First-principles data

Within HSE, S on O's site next to a vacancy of Si in α-quartz SiO2 in P3221 (charge -1, spin 1/2, about C1 symmetry, nucleus: S with 1 O at 1.63 Å and 1 Si at 2.26 Å, part of the defect and with the most spin) (remark: this charge is never the stable one) is found to have a CQ(³³S) of -44.9 MHz, an EFG asymmetry parameter η of 0.57, a Voronoi spin population of the atom of 0.563 electrons, an integrated s spin density inside the atomic PAW sphere of 0.023 electrons, a p-projected spin magnetization within the atom's PAW sphere of 0.367 electrons and a Nd↑ − Nd↓ in the atom's PAW sphere of 0.009 electrons.

Within HSE, the S_{As}-H_{i} complex in zincblende gallium arsenide in #216 (charge +1, spin 1/2, about C3v symmetry, nucleus: S with 1 H at 1.60 Å and 3 Ga at 2.45 Å, part of the defect and with the most spin) (remark: this charge is never the stable one) is found to have a CQ(³³S) of -4.53 MHz, an EFG asymmetry parameter η of 0.00, a Voronoi spin population of the atom of 0.329 electrons, an integrated s spin density inside the atomic PAW sphere of 0.020 electrons, a p-projected spin magnetization within the atom's PAW sphere of 0.205 electrons and a Nd↑ − Nd↓ in the atom's PAW sphere of 0.004 electrons.

The Li_{Al}-S_{N} complex in 2H-aluminum nitride (charge +2, spin 3/2, about C3v symmetry, nucleus: S with 3 Al at 2.27 Å and 1 Li at 2.30 Å, part of the defect, 2.98 Å from the atom with the most spin) was studied in PBEsol on HSE06 geometries (remark: the ground state is unsure), where its CQ(³³S) equals -4.32 MHz and its Voronoi spin population of the atom equals 0.224 electrons.